Crystal & Space group & System & measured & Theory & Remark & Specific surface energy [J/m^2] \\
\hline
LuS & P63/mmc & (10-10) surface, 9.4 Å film & - & DFT-r2SCAN & - & 0.94 \\
TlNaF2 & R-3m & (11-20) surface, 7.0 Å film & - & DFT (LDA) & - & 0.48 \\
HfSiO4 & P-421m & (100) surface, 6.7 Å film & - & PET-OMAD-S (machine-learned potential) & - & 0.86 \\
RuCoGeSi & P2_1 & (100) facet, slab thickness = 4.6 Å & - & MACE-MPA-0 (machine-learned potential) & - & 1.75 \\
HfTi3N2 & Amm2 & (010) facet, slab thickness = 7.0 Å & - & PET-MAD-S 1.6 (machine-learned potential) & - & 2.35 \\
HfO2 (hafnium(IV) oxide) & P4_2/nmc & (100) facet, slab thickness = 12.6 Å & - & DFT-PBEsol & doubtful: it includes the strain energy of another functional's geometry & 1.50 \\
corundum-type In2O3 & R-3c & (0001) surface, 9.7 Å film & - & SevenNet-l3i5 (machine-learned potential) & - & 0.99 \\
TaNbN2 & Imm2 & (100) facet, slab thickness = 5.9 Å & - & DFT-PBE & - & 2.90 \\
AuIn & P4/mmm & (110) facet, slab thickness = 15.6 Å & - & revPBE+D3(BJ) & doubtful: it includes the strain energy of another functional's geometry & 0.99 \\
TiNbO4 & I-4m2 & (100) surface, 7.9 Å film & - & WC & doubtful: it includes the strain energy of another functional's geometry & 0.65 \\
SnSiO4 & Cmmm & (010) facet, slab thickness = 9.7 Å & - & MACE-MPA-0 (machine-learned potential) & - & 1.19 \\
Mo3TlSe3 & P6_3/m & (0001) facet, slab thickness = 6.7 Å & - & WC & doubtful: it includes the strain energy of another functional's geometry & 1.10 \\
TiMoN & I41md & (110) surface, 4.4 Å film & - & MACE-MPA-0 (machine-learned potential) & - & 2.36 \\
NbGe2 (niobium digermanide) & I4/mmm & (001) facet, slab thickness = 17.0 Å & - & DFT-r2SCAN & doubtful: it includes the strain energy of another functional's geometry & 1.20 \\
CeSn3 & Pm-3m & (111) surface, 8.2 Å film & - & DFT-PBE & - & 0.60 \\
HfZr2N3 & I4/mmm & (110) facet, slab thickness = 9.2 Å & - & PET-OMAD-S (machine-learned potential) & - & 1.42 \\
NaTiAsCl & R3m & (11-20) facet, slab thickness = 3.5 Å & - & PET-MAD-S 1.6 (machine-learned potential) & - & 0.42 \\
PdNi2 & P-3m1 & (11-20) facet, slab thickness = 3.9 Å & - & DFT-PBEsol & - & 2.23 \\
3R-CuRhO2 & - & (10-10) facet, slab thickness = 3.5 Å & - & PET-OMAD-S (machine-learned potential) & - & 1.20 \\
In2Al3AsSb4 & R3m & (11-20) surface, 6.7 Å film & - & MACE-MPA-0 (machine-learned potential) & - & 0.40 \\
MgZn2O3 & C2/m & (100) facet, slab thickness = 13.4 Å & - & DFT (LDA) & - & 2.06 \\
rock-salt silver monochloride & Fm-3m & (001) facet, slab thickness = 10.9 Å & - & DFT-r2SCAN & - & 0.22 \\
Al (aluminium) & Fm-3m & (111) facet, slab thickness = 6.9 Å & Al (Fm-3m): mean surface energy = 1.08 J/m² (solid at melting point) & WC & doubtful: it includes the strain energy of another functional's geometry & 0.89 \\
In3Al2As2Sb3 & Imm2 & (100) surface, 8.9 Å film & - & DFT-r2SCAN & doubtful: it includes the strain energy of another functional's geometry & 0.53 \\